Formula & Symmetry & Method & Result \\
\hline
monoclinic Co1 Ge1 La2 & P2_1/m & r²SCAN & mean atoms-in-molecules (AIM) basin volume for La 25.5 Å3; mean atoms-in-molecules (AIM) basin volume for Co 23.6 Å3; mean atoms-in-molecules (AIM) basin volume for Ge 29.1 Å3 \\
Ca3MgZn3 & P21/m & r²SCAN & free-carrier plasma frequency 3.48 eV; Fermi velocity vF (rms) 4.30 ×10⁵ m/s; resistivity–mean free path product (ρλ) 18.7 ×10⁻¹⁶ Ω m²; minimum unscreened plasma frequency 2.87 eV; maximum plasma energy ħω_p 4.29 eV; figure of merit ρλ along the optimal transport axis 13.0 ×10⁻¹⁶ Ω m² \\